Simulation summary

* Hg2Ge2As3P in C2: r²SCAN+SOC (remark: The undoped crystal's own electrons and holes change the coefficient by 10 μV/K or more up to 10¹⁹ per cm³ at 300 K, up to 10¹⁹ at 600 K and up to 10²⁰ at 900 K, and the second set's often at heavier doping and lower temperature too. Those values, of which some even have their sign reversed, hang on the gap, and on giving electrons and holes the same relaxation time. r2SCAN usually makes a gap too narrow. HSE06 gives these bands a gap of 0.04 eV) undoped Seebeck coefficient (best conducting, 300 K) -71 μV/K, undoped Seebeck coefficient (best conducting, 600 K) -44 μV/K, undoped Seebeck coefficient (best conducting, 900 K) -42 μV/K, undoped Seebeck coefficient (second, 300 K) -22 μV/K, undoped Seebeck coefficient (second, 600 K) -32 μV/K, undoped Seebeck coefficient (second, 900 K) -43 μV/K
* ScRhSi2 in Pnma: r²SCAN rms displacement at 298 K (Sc, a) 0.075 Å, rms displacement at 298 K (Sc, b) 0.071 Å, rms displacement at 298 K (Sc, c) 0.064 Å, rms displacement at 298 K (Rh, a) 0.058 Å, rms displacement at 298 K (Rh, b) 0.062 Å, rms displacement at 298 K (Rh, c) 0.059 Å